Calculated properties

hexagonal moly disulfide (P63/mmc, hexagonal) (2H polytype, pure shear stress on the (0001) plane in the [1-100] direction) was studied in r2SCAN+rVV10, where its shortest Mo-S distance (among the unstrained crystal's neighbours, at the highest stress) equals 2.4 Å and its longest Mo-S distance (among the unstrained crystal's neighbours, at the highest stress) equals 2.41 Å.